DFT results

Q: What does TASK give for an O vacancy with added N near the interface of amorphous Al2O3 on bixbyite In2O3(001) (1.2 Å into the amorphous Al2O3 from interface 1) (remark: one site in one model; shallow levels aren't counted; the passivant doesn't stay bonded at the defect; includes a wider rearrangement of the stack; a more oxidized form may be more stable)?
A: The stable charge state with the Fermi level at the valence band maximum of bixbyite In₂O₃ is 5 e.